Simulation summary

CsRbLi3I5 (space group #8); DFT-PBEsol; mean distance from Cs to its 7 nearest neighbours 3.804 Å; mean distance from Rb to its 7 nearest neighbours 3.706 Å